| Compound | Space group | Case | Method | Result |
|---|---|---|---|---|
| Ti9O2N4 | C2/m, monoclinic | - | r2SCAN | shear modulus 110 GPa; Young's modulus 282 GPa |
| Li3TaO4 | P2/c | ion: O, by: vacancy, directions: 1 | a learned potential (on structures that it relaxed and DFT didn't) | migration barrier for O by vacancies along the easiest path, by a learned potential 0.83 eV |
| Ti(CO3)2 | P21/c | - | the study of doping limits (r²SCAN+rVV10, against HSE06's band edges) | n-type doping limit below the conduction-band bottom -0.62 eV |
| Ca2VO4 | P21/c | - | r²SCAN+U | shear modulus 35 GPa; Young's modulus 93 GPa |
| Cd2Ge2As3P | C2 | - | r2SCAN | magnetic moment 0.00 μB per atom |
| ReSb7As24Te48 | Cm | - | HSE06 | theoretical band gap 0.39 eV |
| Al2VO5 | Cmcm, orthorhombic | - | r²SCAN+U+rVV10 | theoretical least direct gap 0.83 eV |
| Ti3P | P4_2/n, tetragonal | - | r2SCAN | formation energy -0.93 eV per atom |